Computed values

We ran DFT (r2SCAN) on copper manganese arsenide (space group Pnma) and found that its density ρ is 7.06 g/cm³, its E_compound − E_competing phases is 49 meV/atom and its E_coh per atom is 3.58 eV/atom. We ran DFT (r2SCAN) on YMo2SiC (space group Cmcm) and found that its density ρ is 6.61 g/cm³, its E_coh per atom is 6.02 eV/atom and its density of states at the Fermi level is 0.44 per eV per atom. When DyErNi3P3O (space group P4/nmm) is calculated with DFT (r2SCAN), the density ρ is 8.07 g/cm³, the E_compound − E_competing phases is 21 meV/atom and the density of states at the Fermi level is 0.44 per eV per atom. We ran DFT (r2SCAN) on spinel magnesium cobaltite and found that its density ρ is 5.19 g/cm³, its E_compound − E_competing phases is -32 meV/atom and its E_coh per atom is 5.06 eV/atom. When SrDyAuTe3 (space group Pnma) is calculated with r2SCAN+rVV10, the density ρ is 7.63 g/cm³. When V3W (space group R-3m) is calculated with DFT-PBEsol, the density ρ is 10.22 g/cm³, the E_compound − E_competing phases is 10 meV/atom and the density of states at the Fermi level is 1.41 per eV per atom. We ran DFT (r2SCAN) on Ti9N8 (space group P-31m) and found that its density ρ is 5.30 g/cm³, its E_compound − E_competing phases is 3 meV/atom, its E_coh per atom is 6.62 eV/atom and its density of states at the Fermi level is 0.38 per eV per atom. When Ni4Be2Si (space group I4/mmm) is calculated with DFT (r2SCAN), the density ρ is 6.98 g/cm³, the E_compound − E_competing phases is 130 meV/atom, the E_coh per atom is 4.77 eV/atom and the density of states at the Fermi level is 0.39 per eV per atom. We ran DFT (r2SCAN) on Pb3In2S6 (space group C2/m) and found that its density ρ is 6.23 g/cm³, its E_compound − E_competing phases is 74 meV/atom and its E_coh per atom is 3.46 eV/atom. When Ti3VN3 (space group Cm) is calculated with DFT-PBEsol, the density ρ is 5.48 g/cm³, the E_compound − E_competing phases is 55 meV/atom and the density of states at the Fermi level is 0.48 per eV per atom. We ran r2SCAN+rVV10 on Sc3S4 (space group C2/m) and found that its density ρ is 3.14 g/cm³, its E_compound − E_competing phases is -11 meV/atom, its E_coh per atom is 5.79 eV/atom and its density of states at the Fermi level is 0.30 per eV per atom. We ran r2SCAN+rVV10 on MgP4 (space group C2/c) and found that its density ρ is 2.53 g/cm³ and its E_coh per atom is 3.61 eV/atom. In the lab, MgP4 (CdP4 type, P21/c) shows a density of 2.56 g/cm³ (powder, directly measured density). We ran r2SCAN+rVV10 on silver antimony telluride (space group P-421m) and found that its density ρ is 6.55 g/cm³, its E_compound − E_competing phases is 61 meV/atom and its E_coh per atom is 2.77 eV/atom. As measured, AgSbTe2 (Fm-3m) has a density of 7.12 g/cm³ (X-ray density). When W2Re2C (space group P-3m1) is calculated with DFT (r2SCAN), the density ρ is 18.55 g/cm³, the E_compound − E_competing phases is 203 meV/atom, the E_coh per atom is 7.60 eV/atom and the density of states at the Fermi level is 0.49 per eV per atom. When Rb2HgZn2GeTe6 (space group P21) is calculated with r2SCAN+rVV10, the density ρ is 5.41 g/cm³, the E_compound − E_competing phases is 105 meV/atom and the E_coh per atom is 2.57 eV/atom. We ran DFT (r2SCAN) on Ta4Be2C5 (space group P-3m1) and found that its density ρ is 12.14 g/cm³, its E_compound − E_competing phases is 14 meV/atom, its E_coh per atom is 7.61 eV/atom and its density of states at the Fermi level is 0.22 per eV per atom.